Calculated properties

ωB97M-V//r2SCAN+rVV10 gives the reaction C4H10O3P* + H* → C4H10 + HO3P* at a full inhibitor layer of butylphosphonic acid (bound by BuPO3H2 + OH* → PC4H10O3* + H2O; 3.4 per nm²) on amorphous SiO2 surface with an OH density of 4.1 nm⁻² (surface cell area 1.45 nm²) (remark: r2SCAN+rVV10 missed its lab check on layers' densities and losses; one patch of a glass that a learned potential made; the slab has a lower form) an energy barrier to reaction of 3.47 eV.

ωB97X-D3(BJ) predicts that gaseous Y(MeCp)3⁺ (doublet, cation of: tris(methylcyclopentadienyl)yttrium) has a zero-point vibrational energy (ZPVE) of 9.184 eV.

LAK ΔSCF on r2SCAN geometries gives a Ga atom (with a share of the trapped electrons; neighbours O at 1.85, 1.87 and 1.92 Å; nearest metal In at 2.78 Å; 1.47 Å from the defect) at an O vacancy (charge 0; the missing O was bonded to 1 In, 1 Ga and 1 Zn; nearest metals Ga at 1.5 Å, In at 1.9 Å, Zn at 2.2 Å, Ga at 3.3 Å and Ga at 3.4 Å) in amorphous InGaZnO4 of low density (4.75 g/cm³) (remark: not checked against measurements; a learned potential made the glass) a core-electron binding energy shift ΔCEBE of Ga 2p from the Ga mean in the defect-free film of -0.84 eV.

harmonic transition-state theory on r2SCAN+rVV10//rev-vdW-DF2 gives the reaction SiIN(C(CH3)(NCH(CH3)2))(CH(CH3)2)* → SiN(C(CH3)(NCH(CH3)2))(CH(CH3)2)* + I* on Si-terminated CoSi2(111) (remark: the same calculation in rev-vdW-DF2 missed its lab check on barriers) a decadic logarithm of the forward rate coefficient in s⁻¹ at 200 °C of 4.4, a decadic logarithm of the forward rate coefficient in s⁻¹ at 300 °C of 5.9, a decadic logarithm of the forward rate coefficient in s⁻¹ at 400 °C of 7.0 and a 300 °C reverse rate constant per site at unit coverages, log10(k/s⁻¹) of -2.1.